DFT results

Within HSE06 on r2SCAN+rVV10 geometries, an NbOI2-type monolayer of NbOI2 (at +1% biaxial strain, in a form with no polar shift, on the polar form's lattice) (remark: not checked against measurements) is found to have an energy relative to the polar form of 129.39 meV per 8-atom cell.
Within PBEsol, a sheet of NbOI₂-type NbOClBr, Cl side up and Br side down (in a form with the cell's two metals shifted opposite ways, on the polar form's lattice) (remark: not checked against measurements) is found to have an energy relative to the polar form of 6.8 meV per 8-atom cell.
a sheet of NbOI₂-type TaOFCl, F side up and Cl side down (zero polar displacement, clamped to the polar-phase cell) was studied in r2SCAN (remark: not checked against measurements; it has no polar well), where its energy relative to the polar form equals -0.03 meV per 8-atom cell.
a single layer of NbOI₂-structured NbOFCl with Cl and F alternating on the bridging sites and the metal atoms paired across Cl (in a form with the metals paired across the other halogen, from a polar start, on its own relaxed lattice) was studied in LDA (remark: not checked against measurements; it has no polar well), where its energy relative to the polar form equals 554.40 meV per 8-atom cell.